When PdPtSn2S8 (P-1) (+3.6% biaxial strain in the (100) plane) is calculated with r²SCAN+D3(BJ) (remark: without LO-TO splitting), the highest optical phonon frequency at Γ is 331 1/cm.